DFT results

With DFT-LDA, we obtain for the (0001) surface of Na3As-type Rb3As in P63/mmc (10.9 Å film) (remark: doubtful) a density of states within about 0.2 eV of the Fermi level of 0.206 states/eV per atom.

Calculations on InAl3P4 in I-42m with r2SCAN meta-GGA yield a volume of 21.7 Å³ per atom.

With r2SCAN+D3(BJ), we obtain for neutral Te(Se) in Ga4Te3Se in P3m1 (32-atom cell, from the pure elements) a defect formation energy of 0.35 eV.

With DFT (PBE), we obtain for the (010) surface of Ti2N2O in Cc (5.2 Å film) a surface energy of 1.19 J/m².